Calculated properties

Task: estimate the r²SCAN with semicore states result for an In atom (bonded to 5 O at 2.07 to 2.36 Å) in low-density amorphous InGaZnO$_4$ (5.24 g/cm³) (pristine structure from quench run 5) (remark: such values missed their lab check, which had only other elements; a learned potential made the glass).
Answer: quadrupole coupling C_Q of ¹¹⁵In -176 MHz